DFT results

* CsZnCdBO3Cl2 (R3), at 1.5 GPa: HSE06 relative change in volume ΔV/V0 -5.357 %
* rock-salt AgCl: r²SCAN bulk modulus K 51 GPa; vs expt.: bulk modulus 44.17 GPa (rock salt, single crystal, from stiffness constants)